{"formula": "AgCo₃CuAl₃", "sg": "P4mm", "xc": "HSE06", "calculated bandgap energy [eV]": 0.00}
{"formula": "Nb4Au", "sg": "Fmmm", "xc": "PBEsol+DMFT", "calculated bandgap energy [eV]": 0.00}
{"formula": "CuFeO₂", "sg": "P6₃/mmc", "case": "↑↑↓↓ spin order", "xc": "WC", "calculated bandgap energy [eV]": 0.00, "experiment": "CuFeO2 (delafossite, R-3m): band gap = 1.5 eV (indirect, approximate)"}
{"formula": "Ir₇RhNi₂", "sg": "P3m1", "xc": "PBEsol+SOC", "calculated bandgap energy [eV]": 0.00}
{"formula": "In₂O₃", "sg": "C2/m", "case": "ε_biax = +1.5% in the (001) plane", "xc": "r²SCAN", "calculated bandgap energy [eV]": 1.11, "experiment": "In2O3 (Ia-3): optical gap = 3.75 eV (direct, undoped)"}
{"formula": "TaNb₃As₄Se₄", "sg": "C2", "case": "at 5 gigapascals", "xc": "HSEsol", "calculated bandgap energy [eV]": 0.00}
{"formula": "TeSeO4", "sg": "Ima2", "case": "-4.5% biaxial strain in the (100) plane, other dimensions held", "xc": "HSE06", "calculated bandgap energy [eV]": 3.87}
{"formula": "Ni₃Ag₂PtCu₉", "sg": "Cm", "xc": "r²SCAN", "calculated bandgap energy [eV]": 0.00}
{"formula": "RaSrCaFeS₆", "sg": "F4̄3m", "case": "opposite spins on successive (111) layers", "xc": "HSE06", "calculated bandgap energy [eV]": 0.00}
{"formula": "Zn₃STe₂", "sg": "P1", "xc": "PBEsol", "calculated bandgap energy [eV]": 0.46}
{"formula": "TiRuRhAl", "sg": "F4̄3m", "xc": "HSE06", "calculated bandgap energy [eV]": 0.55}
{"formula": "VPt3", "sg": "P63/mmc", "xc": "PBEsol+SOC", "calculated bandgap energy [eV]": 0.00}